## N diffusion along the Σ3(111)[1$\bar{1}$0] symmetric tilt GB in fcc Cu
RPBE results
remark: the same calculation in r2SCAN missed its lab check
interstitial N migration energy along [1$\bar{1}$0]: 0.95 eV
interstitial N migration energy along [11$\bar{2}$]: 0.95 eV